{"compound": "[Cr(C10H12N2O8)]⁻ dissolved in water", "system": "distorted octahedral, quartet, ligand bound by 2 amine N and 4 carboxyl O; ligand, in any protonation state: ethylenediaminetetraacetate", "method": "ωB97M-V/SMD//B3LYP-D4 with no outer waters", "HOMO energy [eV]": -9.819, "LUMO level (possibly a diffuse orbital) [eV]": 0.844, "gas-to-solution transfer energy (continuum solvent model) [kJ/mol]": -329.6, "total dipole moment (COM origin) [D]": 19.99}
{"compound": "gaseous SiH3(OtBu)", "system": "name: (tert-butoxy)silane", "method": "binary-encounter-Bethe (BEB) theory on G0W0 levels//ωB97X-D3(BJ)", "remark": "not checked against measurements", "electron-impact ionisation rate coefficient for Maxwellian electrons at kT = 2 eV [m³/s]": 2.4e-16, "electron-impact ionisation rate coefficient for Maxwellian electrons at kT = 3 eV [m³/s]": 2.5e-15, "electron-impact ionisation rate coefficient for Maxwellian electrons at kT = 5 eV [m³/s]": 1.9e-14, "electron-impact ionisation rate coefficient for Maxwellian electrons at kT = 10 eV [m³/s]": 1.1e-13}
{"compound": "monoclinic (P21/c) Hf0.5Zr0.5O2 with Ta on 12.5% of cation sites and N on 6.25% of anion sites", "system": "stress-free, one quasi-random Hf14Zr14Ta4O60N4 cell", "method": "DFT-LDA", "remark": "not checked against measurements", "shortest pseudocubic lattice parameter [Å]": 5.054, "middle pseudocubic lattice parameter [Å]": 5.133, "largest pseudocubic lattice parameter [Å]": 5.232}
{"compound": "amorphous ternary oxide containing indium and zinc in a mole ratio of 2 to 1", "system": "In atom (bonded to 5 O; 3.17 Å from the defect) at interstitial H (charge -1; as a hydroxyl; nearest metals Zn at 2.5 Å, In at 2.5 Å, Zn at 2.5 Å, In at 2.9 Å and Zn at 3.1 Å)", "method": "HSE06 on r2SCAN geometries", "remark": "such values missed their lab check, which had only other elements; a learned potential made the glass; it may ionize in a larger cell; metals trap two of the electrons, and in HSE06 such forms are almost never as stable as charge +1", "¹¹⁵In quadrupolar coupling constant C_Q [MHz]": 132}